First-principles data

[DFT (r2SCAN)] holmium scandate (Pnma, No. 62): electron effective mass along [010] = 1.9 m₀, electron effective mass along a = 3.3 m₀, electron m* (∥ c) = 4.8 m₀
[r2SCAN+U] gamma-CoV2O6 (P-1): shear modulus G = 55.1 GPa, modulus of elasticity = 140 GPa, Poisson's ratio = 0.27, theoretical density = 4.28 g/cm³, modulus of hydrostatic compression = 95.9 GPa, universal anisotropy factor AU = 0.51
[DFT (r2SCAN)] Ag2 Ga1 Mg3 (P4/mmm, No. 123) (remark: metallic, and in good metals electrons carry most of the heat): K/μ = 2.62, longitudinal sound velocity vL = 4.23 km s⁻¹, sound velocity vT (shear mode) = 2.13 km s⁻¹, average elastic wave velocity vm = 2.39 km s⁻¹, θD = 270 K, lower limit of lattice thermal conductivity = 0.68 W/mK
[DFT (r2SCAN)] O15 P5 Pb2 Rb1 (Pc, No. 7): avg. Bader charge (Rb) = 0.90 e, avg. Bader charge (Pb) = 1.60 e, avg. Bader charge (P) = 3.86 e, avg. Bader charge (O) = -1.56 e
[DFT (r2SCAN)] Ge3 Hf3 Ti2 (P63/mcm, No. 193): mean imaginary part of the interband dielectric function from 800 to 2500 nm = 27
[r2SCAN+U+rVV10] Cl8 Cs1 Ge1 Mn2 (P-3, No. 147): on-site magnetic moment m_Mn = 4.23 Bohr magnetons, on-site magnetic moment m_Ge = -0.22 Bohr magnetons
[DFT (r2SCAN)] Ag5 Ga1 Pd6 (Immm, No. 71): real relative permittivity (n² − k²) at 633 nm = -7.9, ε″(633 nm) = 18
[DFT (r2SCAN)] Co1 Ge1 Mn1 Ni1 (F-43m, No. 216): shortest Co–Ge bond length = 2.50 Å, shortest Mn–Ni bond length = 2.50 Å